First-principles data

Formula; Symmetry; System; Functional; Result
Nb₅N₆; No. 193; wavelength: 633, thickness: 10; PBEsol, from the optical spectrum; plasma energy of the free electrons 2.90 eV
ThZnSbN; P4/nmm; temperature: 300; Boltzmann equation in the hybrid HSE06; "mean width of the phonons, as a share of their frequency, at 300 K by the Boltzmann equation in HSE06 2.05 %; share of the lattice thermal conductivity that is tunnelling between modes at 300 K by the Boltzmann equation in HSE06 2.41 %"